r2SCAN+rVV10 run on Ca3Ni2Sn7 in Cmmm finished: theoretical band gap Eg = 0.00 eV